{"compound": "alpha-quartz germanium dioxide", "space_group": "P3₁21", "system": "P dopant on a Ge site paired with an Y dopant on a Ge site, charge +1, spin 1/2, about C1 symmetry, nucleus: Y with 6 O at 2.04 to 3.00 Å, part of the defect, 2.48 Å from the atom with the most spin", "method": "hybrid DFT (HSE06)", "remark": "a lower, rearranged state exists; the isotropic part lacks core polarization", "isotropic ⁸⁹Y hyperfine coupling a [MHz]": 4.90, "axial ⁸⁹Y hyperfine coupling b (A∥ = a + 2b) [MHz]": 0.05}
{"compound": "H₂O adsorbed on CsCl-type RuSi(110), Ru/Si termination, Si precoverage 14.4 nm⁻²", "system": "0.97 nm² of surface per periodic cell", "method": "RPBE//rev-vdW-DF2", "remark": "the same calculation in rev-vdW-DF2 missed its lab check on clean surfaces", "adsorption energy (negative if bound) [eV]": 0.01}
{"compound": "gas-phase dissociative electron attachment e⁻ + Sc(OH)(OEt)2 → Sc(OEt)2 + OH⁻", "method": "B2GP-PLYP-D3(BJ)//ωB97X-D3(BJ)", "remark": "not checked against measurements", "thermochemical threshold energy at 0 K [eV]": 3.67}
{"compound": "reduced-density amorphous InGaZnO₄ (ρ = 5.24 g cm⁻³)", "system": "O atom (of a hydroxyl; neighbours Zn at 2.00 Å (which has 3 O), In at 2.14 Å (5 O); H at 0.963 Å; 0.96 Å from the defect) at interstitial H (charge -1; as a hydroxyl; nearest metals Zn at 2.6 Å, In at 2.7 Å, Ga at 3.4 Å, Ga at 3.5 Å and Zn at 3.6 Å)", "method": "LAK ΔSCF on r2SCAN geometries", "remark": "a learned potential made the glass; metals trap two of the electrons, and in HSE06 such forms are almost never as stable as charge +1; includes a lasting rearrangement of the glass; without the cell's charged background, about 0.2 eV higher per unit of positive charge", "core-level O 1s binding-energy shift (relative to its element's mean in the defect-free film) [eV]": 1.48}
{"compound": "α-alumina", "system": "Ca dopant on an Al site paired with interstitial H, charge +2, spin 1, about C1 symmetry, nucleus: Al with 6 O at 1.80 to 2.19 Å, 2.19 Å from the atom with the most spin", "method": "r2SCAN on HSE06 geometries", "remark": "the isotropic part lacks core polarization", "isotropic ²⁷Al hyperfine coupling a [MHz]": -9.01, "axial ²⁷Al hyperfine coupling b (A∥ = a + 2b) [MHz]": 0.15}
{"compound": "4H-silicon carbide", "space_group": "P6₃mc", "system": "vanadium dopant on a Si site paired with interstitial H, 4H structure, spin-1 center with net charge 0, k site of the Si sublattice, roughly Cs symmetry", "method": "hybrid DFT (HSE06)", "net spin on all the C atoms [electrons]": 0.04, "net spin on all the H atoms [electrons]": 0.08, "net spin on all the Si atoms [electrons]": 0.10, "net spin on all the V atoms [electrons]": 1.78}
{"compound": "amorphous Ga-Zn-O with Ga:Zn = 5:1", "system": "Ga atom (bonded to 5 O; 3.93 Å from the defect) at interstitial H (charge +1; as a hydroxyl; nearest metals Ga at 2.5 Å, Ga at 2.5 Å, Ga at 2.8 Å, Zn at 3.1 Å and Zn at 3.3 Å)", "method": "DFT (r2SCAN)", "remark": "such values missed their lab check; a learned potential made the glass", "quadrupole coupling C_Q of ⁷¹Ga [MHz]": 20.0, "field-gradient asymmetry η": 0.61}
{"compound": "diamond cubic silicon", "system": "substitutional In paired with substitutional S, charge 0, spin 1/2, about C3v symmetry, nucleus: Si with 4 Si at 2.36 to 2.37 Å, 5.87 Å from the atom with the most spin, mean of 6 alike", "method": "DD-PBE0 on HSE06 geometries", "remark": "probably depends on the cell's size", "net spin on the atom (in its Voronoi cell) [electrons]": 0.009}
{"compound": "amorphous Ga-Zn-O with Ga:Zn = 2:1", "system": "O atom (bonded to 2 Ga and 1 Zn; 2.80 Å from the defect) at interstitial H (charge -1; as H on metal; nearest metals Ga at 1.6 Å, Ga at 2.5 Å, Ga at 2.9 Å, Ga at 3.0 Å and Ga at 3.2 Å)", "method": "DFT (r2SCAN)", "remark": "not checked against measurements; a learned potential made the glass; usually not the lowest form at this charge; without the cell's charged background, about 0.2 eV higher per unit of positive charge; with the core hole its sign may differ", "initial-state O 1s binding-energy shift (relative to its element's mean in the defect-free film) [eV]": -0.15, "initial-state O 1s binding-energy shift (relative to the same atom without the defect) [eV]": 0.01}
{"compound": "wz-GaN with a cation-site Sb concentration of 16.7%", "system": "zero stress, single Ga₄₀Sb₈N₄₈ SQS, lowest-energy unconstrained switching path found, 48 f.u. reversed", "method": "DFT (PBEsol)", "remark": "not checked against measurements; may not be the barrier out of the starting state; the saddle is unconfirmed", "switching barrier [meV per formula unit]": 60.3}
{"compound": "bare, unpassivated (001) surface of the C54 polymorph of TiSi₂", "system": "surface Ti atom (bonded to 8 Si, and to I and Ti of the adsorbate; level with the adsorbate-free surface's top heavy atom; one of 2 alike) beside intact adsorbed TiI4, 0.64 nm⁻² coverage", "method": "RPBE ΔSCF on r2SCAN+rVV10 geometries", "remark": "its lab check passed, but had no case like this; the thin slab distorts; the surface is metastable, as it has a lower form; partly dissociated, with a bond stretched by over 18%", "core-level Ti 2p3/2 binding-energy shift (relative to the substrate's own line) [eV]": 0.51}
{"compound": "MoI4 adsorbed on Si-terminated tetragonal MoSi2(112) precovered with 8.1 Cl per nm²", "system": "1.24 nm² cell", "method": "rev-vdW-DF2", "remark": "this method missed its lab check on clean surfaces; the surface itself rearranges; it may split as it lands; an adsorbed state may be short-lived; the layer has a lower arrangement that the search missed; may include a further rebuilding of the surface; it binds differently on the clean surface", "change in adsorption energy from the clean surface (positive if weaker) [eV]": 2.85}
{"compound": "amorphous In-Zn-O with In:Zn = 1:2", "system": "O atom (bonded to 3 In and 1 Zn; 3.27 Å from the defect) at interstitial H (charge -1; as a hydroxyl; nearest metals Zn at 2.3 Å, Zn at 2.5 Å, In at 2.6 Å, In at 2.6 Å and In at 2.8 Å)", "method": "DFT (r2SCAN)", "remark": "not checked against measurements; a learned potential made the glass; it may ionize in a larger cell; metals trap two of the electrons, and in HSE06 such forms are almost never as stable as charge +1; includes a lasting rearrangement of the glass; without the cell's charged background, about 0.2 eV higher per unit of positive charge; with the core hole its sign may differ", "initial-state O 1s binding-energy shift (relative to its element's mean in the defect-free film) [eV]": -0.05, "initial-state O 1s binding-energy shift (relative to the same atom without the defect) [eV]": 0.32}
{"compound": "1T-hafnium disulfide", "system": "Bi dopant on a Hf site", "method": "hybrid DFT (HSE06)", "remark": "a further charge may be stable; this method missed its lab check", "highest stable charge [e]": 0.00, "lowest stable charge [e]": -1}
{"compound": "amorphous In-Zn oxide (In:Zn = 1:3)", "system": "In atom (bonded to 5 O at 2.10 to 2.19 Å), defect-free, quenched sample 6", "method": "HSE06 on r2SCAN geometries", "remark": "such values missed their lab check, which had only other elements; a learned potential made the glass", "quadrupole coupling C_Q of ¹¹⁵In [MHz]": 156}
{"compound": "parallel bilayer of Bi2SeTe2 sliding from AbCaB CaBcA to AbCaB AbCaB stacking", "system": "stacking listed bottom to top, anions in uppercase", "method": "rev-vdW-DF2", "remark": "not checked against measurements", "lattice constant (fixed at the lone layer's) [Å]": 4.295}